PBEsol predicts that the (11-20) facet of wurtzite aluminum monophosphide (7.7 Å film) has a VBM depth below vacuum of 5.88 eV.
r2SCAN predicts that Ca4Ir2Rh2AlGa (space group C2, No. 5) has a speed of sound (shear waves, polycrystal) of 2.394 km/s and a Debye temperature from elastic wave velocities of 292.0 K.
HSE06 gives Ti incorporated on the Nb sublattice (TiNb) in LiSc2NbO6 (space group R3, No. 146) (1 in 4) a calculated largest gap near EF of 4.232 eV, a calculated gap between the highest occupied and lowest unoccupied levels of 0.953 eV and a net spin magnetisation per cell of 1 μ_B.
PBEsol gives the (101) facet of Pd3ZnIn2 (space group P4/mmm, No. 123) (6.0 Å film) a near-Fermi-level density of states (DOS, window half-width ≈ 0.2 eV) of 0.472 states/eV per atom.
PBEsol gives Sc3Hf2ZrRu3Ir3 (space group Imm2, No. 44) a near-Fermi-level density of states (DOS, window half-width ≈ 0.4 eV) of 0.327 states/eV per atom, a shear modulus (VRH average) of 91.45 GPa, a Hill Young's modulus EH of 237.5 GPa, a highest phonon frequency at q = 0 for the cell used in the calculation of 292.2 1/cm, a formation energy referenced to the F-43m phases of ScZrRuIr and ScHfRuIr of 0.451 meV/atom and a ν (Hill average) of 0.299.
HSE06 predicts that the (11-20) facet of YHf2N3 (space group P-3m1, No. 164) (8.1 Å film) has a near-Fermi-level density of states (DOS, window half-width ≈ 0.2 eV) of 0.226 states/eV per atom.
PBEsol+SOC gives the (110) facet of TiVZn4 (space group P4/mmm, No. 123) (3.8 Å film) a surface energy per unit area of 1.61 J m⁻².
MACE-MPA-0 (machine-learned potential) predicts that Mo incorporated on the Nb sublattice (MoNb) in NbMnFeAl (space group F-43m, No. 216) (1 in 8) has a substitution energy E_sub of 0.48 eV.
WC predicts that a two-dimensional crystal of CaMnCl6 has a VBM depth below vacuum of 7.64 eV.
PET-MAD-S 1.6 (machine-learned potential) predicts that Hf3Pt (space group Pm-3n, No. 223) has a cell volume per atom of 19.5 Å³/atom.
vdW-DF3-opt2 predicts that a (001)-oriented film of CaNiIn2 (about 8 Å thick, with Sn for the outermost In) has a near-Fermi-level density of states (DOS, window half-width ≈ 0.2 eV) of 0.711 states/eV per atom.
LDA predicts that a neutral Si-on-Te antisite in a sheet of Si2Te3 (30-atom cell, Si-rich) (remark: doubtful: it includes the strain energy of another functional's geometry) has a formation energy E_f of 1.55 eV.
HSE06+D3 gives a two-dimensional crystal of ordered Zr0.5Ti0.5I2 (space group Cm, No. 8) (1 layer) a cleavage energy Ecl of 0.20 J m⁻².
vdW-DF2 gives CrPt4 (space group I4/m, No. 87) a near-Fermi-level density of states (DOS, window half-width ≈ 0.4 eV) of 1.335 states/eV per atom, a DOS spin polarization near EF of 27.57 % and a maximum local spin moment of 2.770 μ_B.
LDA predicts that a neutral Y vacancy (9-fold site) in Y5InAl2 (space group Fmmm) (32-atom cell) has a near-Fermi-level density of states (DOS, window half-width ≈ 0.4 eV) of 1.150 states/eV per atom.
HISS gives Sb incorporated on the Se sublattice (Sb_Se) (next to 1 Cr and 2 V) in V3CrSe8 (space group R-3m, No. 166) (1 in 16) a maximum local spin moment of 3.083 μ_B.